First-principles data

compound, system, functional, remark, "adsorption energy, defined as E(adsorbate/surface) − E(surface) − E(free adsorbate) [eV]"
AlMe2(OiPr) adsorbed on amorphous HfO2 with 6.7 F per nm², "coverage 0.84 per nm², intact", HSE06-D3//r2SCAN+rVV10, "not checked against measurements; one small patch, and a learned potential made the glass; counts from the monomer, though the vapour can be largely dimers; the surface is metastable, as it has a lower form", -2.96